We ran LDA on r2SCAN+rVV10 geometries on a nonpolar o-phase (Pbcn) HfO2 (110) film with 2 layers of metal ions and vacuum on both sides (4.9 x 5.7 x 5.2 Å reference cell for hkl, uncovered surfaces) (remark: not checked against measurements) and found that its surface energy (mean of both faces) is 1.53 J/m2, its energy relative to the bulk monoclinic (P21/c) phase is 1121.2 meV per cation, its energy of the crystal that it was cut from relative to the bulk monoclinic (P21/c) phase is 184.9 meV per cation and its magnitude of the difference between its faces' vacuum levels is 0.00 eV.
We ran optB88-vdW//rev-vdW-DF2 on the (101) surface of RhSi (space group Pnma) (outer planes as cut: Si/Si/Rh2/Rh2 at depths of 0.0/0.5/0.7/2.4 Å, axes: 5.6 × 3.1 × 6.4 Å) (remark: not checked against measurements) and found that its surface energy is 1.87 J/m2.
We ran LDA on r2SCAN+rVV10 geometries on a free-standing (01-11) film of 6 cation layers cut from hexagonal (P-3m1) La2O3 (Miller indices referred to a 3.9 × 3.9 × 6.1 Å cell, 2×1 surface cell, 3 HCl adsorbed per 55 Å² cell on each surface) (remark: not checked against measurements) and found that its surface energy (mean of both faces, relative to the crystal and free HCl at 0 K) is -0.95 J/m2, its energy relative to the bulk hexagonal (P-3m1) phase and free HCl at 0 K is -270.4 meV per cation and its energy change from the bare film (per HCl taken up, negative if favorable) is -2.055 eV.
We ran r2SCAN+rVV10 on an unsupported 4-cation-layer ZrO2 (100) slab cleaved from the antipolar Pbca phase (10.1 x 5.3 x 5.1 Å reference cell for hkl, uncovered surfaces) (remark: not checked against measurements) and found that its surface energy (mean of both faces) is 2.11 J/m2, its energy relative to the bulk monoclinic (P21/c) phase is 901.4 meV per cation, its energy of the crystal that it was cut from relative to the bulk monoclinic (P21/c) phase is 21.0 meV per cation and its magnitude of the difference between its faces' vacuum levels is 0.00 eV.
When an unsupported 6-cation-layer Hf0.5Zr0.5O2 (001) slab cleaved from the antipolar Pbca phase (indexed on a 10.0 × 5.2 × 5.1 Å cell, Hf and Zr in alternate planes, in-plane lattice relaxed, with areas as cut, bare) is calculated with one-shot HSE06 on r2SCAN+rVV10 orbitals and geometries (remark: not checked against measurements), the surface energy (mean of both faces) is 1.75 J/m2, the energy relative to the bulk monoclinic (P21/c) phase is 531.9 meV per cation and the energy of the crystal that it was cut from relative to the bulk monoclinic (P21/c) phase is 55.1 meV per cation.
We ran one-shot HSE06 on r2SCAN+rVV10 orbitals and geometries on a free-standing (11-20) film of 10 cation layers cut from wurtzite (P63mc) AlN (with 1 HCl taken up on each face per 27 Å² cell) (remark: not checked against measurements) and found that its surface energy (mean of both faces, relative to the crystal and free HCl at 0 K) is 0.83 J/m2, its energy relative to the bulk wurtzite (P63mc) phase and free HCl at 0 K is 137.9 meV per cation and its energy change from the bare film (per HCl taken up, negative if favorable) is -2.708 eV.
We ran r2SCAN+rVV10 on a free-standing (210)-cut slab of Pbca TiO2 (brookite) containing 4 layers of metal atoms (9.2 x 5.4 x 5.1 Å reference cell for hkl, uncovered surfaces) (remark: not checked against measurements) and found that its surface energy (mean of both faces) is 1.11 J/m2 and its magnitude of the difference between its faces' vacuum levels is 0.01 eV.
We ran LDA on r2SCAN+rVV10 geometries on an unsupported MgO(110) film (NaCl structure, Fm-3m, 10 cation layers) (2×2 cell, with 1 × (O replaced by 2 Cl) on each face per 50 Å² cell) (remark: not checked against measurements) and found that its surface energy (mean of both faces, relative to the crystal and free HCl and H2O at 0 K) is 1.56 J/m2, its energy relative to the bulk rock salt (Fm-3m) phase and free HCl and H2O at 0 K is 241.1 meV per cation, its energy change from the bare film (per O replaced by 2 Cl, taking up HCl and giving off H2O, negative if favorable) is -3.071 eV and its magnitude of the difference between its faces' vacuum levels is 0.01 eV.
When the (2 1 3) NbAl3 surface (space group No. 139) (outer planes as cut: Al/Al/Al/Nb at depths of 0.0/0.4/0.7/1.1 Å, axes: 3.8 × 3.8 × 8.6 Å) is calculated with RPBE//rev-vdW-DF2 (remark: not checked against measurements), the surface energy (at mid-range chemical potentials) is 1.74 J/m2.
When the (021) surface of NiSi2 (fluorite structure, unreconstructed, terrace ending in a whole Si-Ni-Si layer, vicinal to (111), third lowest-energy edge termination in PBEsol at midway chemical potentials, whose least coordinated atom is Si with 4 neighbours, stoichiometric) is calculated with RPBE on rescaled PBEsol geometries (remark: not checked against measurements), the surface energy is 1.28 J/m2.
When the (10-10) Ru surface (space group No. 194) (non-reconstructed, terrace with the narrow spacing between its top two layers) is calculated with LDA on rescaled PBEsol geometries (remark: not checked against measurements), the surface energy is 3.57 J/m2.
When a free-standing θ-Al2O3(100) slab (C2/m) with 8 cation layers (11.8 x 2.9 x 5.6 Å reference cell for hkl, uncovered surfaces) is calculated with HSE06 on r2SCAN+rVV10 geometries (remark: not checked against measurements), the surface energy (mean of both faces) is 0.68 J/m2, the energy relative to the bulk α (corundum, R-3c) phase is 130.6 meV per cation, the energy of the crystal that it was cut from relative to the bulk α (corundum, R-3c) phase is 44.9 meV per cation and the magnitude of the difference between its faces' vacuum levels is 0.00 eV.
We ran DFT-PBEsol on the (750) surface of Ta (space group Im-3m) (unreconstructed, vicinal to (110)) (remark: not checked against measurements) and found that its surface energy is 2.72 J/m2. In the lab, Ta (bcc, Im-3m) shows a mean surface energy of 2.9 J/m² (best value, extrapolated to 0 K).
When a (100)-oriented freestanding β-Ga2O3 (C2/m) film 4 cation layers thick (12.2 x 3.0 x 5.8 Å reference cell for hkl, uncovered surfaces) is calculated with LDA on r2SCAN+rVV10 geometries (remark: not checked against measurements), the surface energy (mean of both faces) is 0.77 J/m2, the energy relative to the bulk β (C2/m) phase is 213.6 meV per cation and the magnitude of the difference between its faces' vacuum levels is 0.01 eV.